Calculated properties

SevenNet-l3i5 (machine-learned potential) predicts that CdZn2Se2Te (P3m1) has a shear modulus (Hill average) of 17.79 GPa, a Young's modulus (Hill average) of 47.43 GPa, an elastic constant C11 of 72.88 GPa, an elastic constant C12 of 33.59 GPa, an elastic constant C13 of 31.63 GPa and an elastic constant C33 of 88.17 GPa.
OFR2 gives calcium disulfide (CaS2) (Pna21) a mean electron effective mass of 0.74 electron masses.
EAM (force field) gives Ti2TaMoCu2 (P4mm) an elastic constant C44 of 77.67 GPa, a Poisson's ratio (Hill average) of 0.317, a longitudinal speed of sound in a polycrystal of 4.677 km/s, a transverse speed of sound in a polycrystal of 2.419 km/s and an elastic Debye temperature of 322.5 K.
evGW0@r²SCAN predicts that arsenic trichloride (AsCl3) (R-3) (at 6 GPa) has a calculated band gap of 5.05 eV.
r²SCAN+rVV10 gives YCuC (P42/mmc) a formation energy of -0.31 eV per atom.
DFT-PBEsol gives CrPt5 (Pm) a formation energy of -0.08 eV per atom.
MACE-MPA-0 (machine-learned potential) gives LaNi4Co (Cmmm) a formation energy of -0.22 eV per atom. Experimentally, LaNi4Co (CaCu5 type, P6/mmm) has a formation enthalpy of -147.3 kJ/mol (298 K).
DFT (r2SCAN) gives GaB3N3As (P3m1) a density of 4.938 g/cm³, a mean distance to the nearest neighbour of 1.687 Å, a lattice constant a of 2.949 Å, a lattice constant c of 9.780 Å and a mean distance from the B site to its first shell of neighbours of 1.719 Å.
DFT (r2SCAN) gives Sc3GaAl2N6 (Cm) (+1.6% [001] uniaxial strain, lateral dimensions fixed) a mean electron effective mass of 0.81 electron masses.
DFT (LDA) gives Fe3Pt2Ni5 (P4/mmm) a density of states within about 0.2 eV of the Fermi level of 1.120 states/eV per atom, a spin polarisation near the Fermi level of -42.00 % and a largest spin moment on one atom of 2.590 μB.
MACE-MPA-0 (machine-learned potential) predicts that V3Mn4Ge (R-3m) (remark: without LO-TO splitting) has a highest zone-center phonon frequency of 290 cm⁻¹.
DFT (r2SCAN) gives InGa4P2As3 (Imm2) a calculated smallest direct gap of 0.950 eV.
PET-OMat-S (machine-learned potential) gives CoNi5 (P4/mmm) an elastic constant C44 of 130.0 GPa, a Poisson's ratio (Hill average) of 0.295, a longitudinal speed of sound in a polycrystal of 6.014 km/s, a transverse speed of sound in a polycrystal of 3.242 km/s and an elastic Debye temperature of 487.9 K.
CHGNet 0.3.0 (machine-learned potential) gives Ni4In3Sn2Sb (P3m1) (under biaxial strain of -1.2% in the (0001) plane) an energy relative to the unstrained cell of 1.241 meV/atom and a mean in-plane stress, positive in tension of -0.848 GPa.
SCAN+rVV10 gives Ag2CoAl3 (P4/mmm) a formation energy of -0.30 eV per atom.
PET-OMat-S (machine-learned potential) gives Ru2NiAl2 (I4mm) (uniaxial [001] strain of -1.2%) a volume of 13.1 Å³ per atom.